Simulation summary

Li2MgSiSe4 (space group #14) by r²SCAN+rVV10 -> energy of formation -1.1 eV per atom
CsBSe3 (space group #14) by r²SCAN -> energy of formation -0.7 eV per atom
BaSrI4 (space group #10) by HSEsol -> energy of formation -1.9 eV per atom
CsScI3 (space group #194) by HSE06 -> energy of formation -1.5 eV per atom